Calculations on the gas-phase oxidative addition PtCl2(CO) + HF → PtHCl2F(CO) with PBE0-D3(BJ)//ωB97X-D3(BJ) (remark: the same calculation in ωB97M-V missed its lab check on activation energies) yield an enthalpic barrier at 298 K from infinitely separated reactants along the singlet reaction path of 110.1 kJ mol⁻¹.